crystal  symmetry  system  functional  directionally averaged tensile surface stress [N/m]
half-Heusler TiNiSn  F-43m  (100) surface, ending in half a plane of Ni over TiSn  r²SCAN  1.6
Ni3Sn-type La3Al  P63/mmc  (10-11) surface, ending in 2 La over La  r²SCAN  1.0
monoclinic Zr5N2  C2/c  (001) surface plane, Zr termination above Zr and N  r²SCAN  0.9
monoclinic C5H9Cl5MoNO2  P21  (001) surface plane, Cl (out of HCl) termination above H (out of HCl) and C  r²SCAN+rVV10  0.0
CsCl-type RuSi  -  (100) surface plane, half a layer of Si termination above Ru  r²SCAN  0.2
hexagonal Sc5Ge3  P63/mcm  (0001) surface plane, half a layer of Sc termination above Sc3Ge3  r²SCAN  0.1
tetragonal Y3Co4B4N3  I4/mmm  (103) surface plane, half a layer of Y termination above Y and Co  r²SCAN  2.0
monoclinic Ba2AgMoO6  C2/m  (001) surface plane, half a layer of Ag termination above O  r²SCAN  0.3